Within r2SCAN, double perovskite Ca2ScOsO6 is found to have a hull distance of 0.0 meV atom⁻¹, a cohesive energy of 6.12 eV per atom, a density of 5.73 g/cc and a formation energy E_f calculated with spin–orbit coupling (SOC) of -2.787 eV per atom.
Within r²SCAN + SOC, mobile electrons in CdZn2Te3 in Cc is found to have a Seebeck coefficient at 900 K and a carrier concentration of 1e+18 cm⁻³ of -362 μV/K, a Seebeck coefficient at 900 K and a carrier concentration of 1e+19 cm⁻³ of -183 μV/K and a Seebeck coefficient at 900 K and a carrier concentration of 1e+20 cm⁻³ of -107 μV/K.